{"formula": "Li6BeO4", "sg": "C2/c", "xc": "r²SCAN", "volume [Å³/atom]": 7.8}
{"formula": "Li3BaYMg2Sb4", "sg": "P3m1", "case": "temperature: 600, bands: hse06, carriers: electrons, doping: 19", "xc": "AMSET without the carriers' screening of phonons (r²SCAN's bands fitted to HSE06's, with spin-orbit coupling)", "Seebeck coefficient with 10¹⁹ electrons per cm³ at 600 K by AMSET [μV/K]": -435, "peak power factor with electrons at 600 K by AMSET [μW/(cm K²)]": 21.0, "peak power factor with electrons at 600 K by AMSET along the best axis [μW/(cm K²)]": 31.5, "ratio of the best axis's peak power factor with electrons at 600 K by AMSET to the worst axis's at that doping": 1000, "peak figure of merit with electrons at 600 K for an assumed lattice": 0.83}
{"formula": "CuZn2Al", "sg": "P4mm", "xc": "PBEsol", "volume [Å³/atom]": 13.7}
{"formula": "Mn7Ni4Al5", "sg": "P4mm", "xc": "r²SCAN, quasi-harmonic to first order", "mean linear thermal expansion at 300 K by r2SCAN [10⁻⁶/K]": 17.6, "mean linear thermal expansion from 300 to 1000 K by r2SCAN [10⁻⁶/K]": 19.4, "mean Grüneisen parameter at 300 K by r2SCAN": 1.63, "thermal pressure coefficient at 300 K by r2SCAN [MPa/K]": 4.80}
{"formula": "Ti₁₀O₁₃N₃", "sg": "Cm", "xc": "r²SCAN", "shear modulus [GPa]": 102, "Young's modulus [GPa]": 260}
{"formula": "LaBiO₃", "sg": "R3c", "case": "temperature: 300", "xc": "r²SCAN", "lattice thermal conductivity along c at 300 K by the Boltzmann equation in r2SCAN [W/(m K)]": 2.24}
{"formula": "In₆WO₁₂", "sg": "R3̄", "case": "temperature: 300", "xc": "Boltzmann equation in PET-MAD, on a structure that the potential relaxed and DFT didn't", "share of the lattice thermal conductivity that is tunnelling between modes at 300 K by the Boltzmann equation in a learned potential [%]": 21.88, "share of the heat-carrying phonons' scattering that is by four-phonon collisions at 300 K by the Boltzmann equation in a learned potential [%]": 4.3, "free path beyond which half of the heat is carried at 300 K by the Boltzmann equation in a learned potential [nm]": 17.2, "lattice thermal conductivity along a at 300 K by the Boltzmann equation in a learned potential [W/(m K)]": 2.56, "lattice thermal conductivity along b at 300 K by the Boltzmann equation in a learned potential [W/(m K)]": 2.56, "lattice thermal conductivity along c at 300 K by the Boltzmann equation in a learned potential [W/(m K)]": 3.90}
{"formula": "NdAu2Al2", "sg": "P4/nmm", "xc": "r²SCAN", "density [g/cm³]": 9.76, "energy above competing phases [meV/atom]": -56, "states at Fermi level [per eV per atom]": 0.50}